Simulation summary

Compound & Case & Theory & Remark & Removal energy at the easiest site found, with any ligands taken from the surface [eV] \\
\hline
initially bare Pd(111), after adsorbing 11.4 F per nm² & removal of one surface atom as Pd(g), 0.79 nm² cell & rev-vdW-DF2//r2SCAN+rVV10 & not checked against measurements; a rebuilt layer, which a real surface needn't reach; an upper bound; its electronic state is in doubt; r2SCAN+rVV10's magnetism here may be an artefact & 4.16 \\
(000-1) face of 4H-SiC with one H on each top C atom, after adsorbing 6.1 H atoms per nm² & removal of one surface atom as CH4(g), 0.98 nm² cell & r2SCAN+rVV10 & not checked against measurements; a rebuilt layer, which a real surface needn't reach; an upper bound; on the hexagonally stacked one of this polytype's two terraces & 3.70 \\
initially bare Ir(100), after adsorbing 3.4 F per nm² & removal of one surface atom as Ir(g), 1.18 nm² cell & rev-vdW-DF2//r2SCAN+rVV10 & not checked against measurements; an upper bound & 8.19 \\
initially bare tetragonal SrTiO3(001), TiO2-ended, after adsorbing 2.5 HF per nm² & removal of one surface atom as SrF2(g), 1.21 nm² cell & RPBE//r2SCAN+rVV10 & not checked against measurements; a rebuilt layer, which a real surface needn't reach; an upper bound & 2.90 \\
initially bare MgO(100), after adsorbing 2.8 HBr per nm² & removal of one surface atom as MgBr2(g), 1.41 nm² cell & r2SCAN+rVV10 & not checked against measurements; a rebuilt layer, which a real surface needn't reach; an upper bound & 2.57 \\
clean GaAs(110) surface after uptake of 13.3 H atoms/nm² & removal of one surface atom as GaH2(g), 1.35 nm² cell & rev-vdW-DF2//r2SCAN+rVV10 & not checked against measurements; a rebuilt layer, which a real surface needn't reach; an upper bound & 3.38 \\
AlN(10-10):OH,H (one OH per top Al, one H per top N) + 8.6 HCl nm⁻² & removal of one surface atom as NH3(g), 0.93 nm² cell & r2SCAN+rVV10 & not checked against measurements; a rebuilt layer, which a real surface needn't reach; an upper bound; the starting surface has a lower form & 1.78 \\
H-covered Rh(100) at a coverage of 7.0 H atoms/nm², starting from the clean surface & removal of one surface atom as Rh(g), 1.15 nm² cell & rev-vdW-DF2//r2SCAN+rVV10 & not checked against measurements; an upper bound & 6.88 \\
initially bare Ru(10-10), after adsorbing 6.5 I per nm² & removal of one surface atom as Ru(g), 0.92 nm² cell & r2SCAN+rVV10 & not checked against measurements; an upper bound; its electronic state is in doubt; r2SCAN+rVV10's magnetism here may be an artefact & 7.56 \\
nitrogen-modified NiSi(010) (initially bare, 3.5 adsorbed N/nm², Pnma indexing with b as the smallest lattice constant) & removal of one surface atom as Ni(g), 1.13 nm² cell & rev-vdW-DF2//r2SCAN+rVV10 & not checked against measurements; a rebuilt layer, which a real surface needn't reach; an upper bound; the starting surface has a lower form & 6.24 \\
clean InP(110) surface after uptake of 16.3 O atoms/nm² & removal of one surface atom as In(g), 1.47 nm² cell & RPBE//r2SCAN+rVV10 & not checked against measurements; a rebuilt layer, which a real surface needn't reach; an upper bound & 5.89 \\
clean In$_{0.5}$Ga$_{0.5}$As(110) surface after uptake of 8.2 Cl atoms/nm² & removal of one surface atom as AsCl3(g), 1.46 nm² cell & RPBE//r2SCAN+rVV10 & not checked against measurements; a rebuilt layer, which a real surface needn't reach; an upper bound; the alloy is an ordered stand-in & 1.07 \\
F-covered Nb(110) at a coverage of 26.1 F atoms/nm², starting from the clean surface & removal of one surface atom as NbF5(g), 0.92 nm² cell & r2SCAN+rVV10 & not checked against measurements; a rebuilt layer, which a real surface needn't reach; an upper bound & 1.18 \\
GaN(10-10):OH,H (one OH per top Ga, one H per top N) + 8.1 HF nm⁻² & removal of one surface atom as GaF3(g), 0.99 nm² cell & RPBE//r2SCAN+rVV10 & not checked against measurements; a rebuilt layer, which a real surface needn't reach; an upper bound & 2.60 \\
rearranged fluorinated (0001) surface of hexagonal La$_2$O$_3$, with F, after uptake of 3.3 HF per nm² & removal of one surface atom as LaF3(g), 1.20 nm² cell & rev-vdW-DF2//r2SCAN+rVV10 & not checked against measurements; a rebuilt layer, which a real surface needn't reach; an upper bound & 4.66 \\
H-saturated Ge(110) (one H bonded to each top Ge atom) after 4.4 H per nm² has been adsorbed & removal of one surface atom as GeH2(g), 1.36 nm² cell & r2SCAN+rVV10 & not checked against measurements; a rebuilt layer, which a real surface needn't reach; an upper bound & 2.29 \\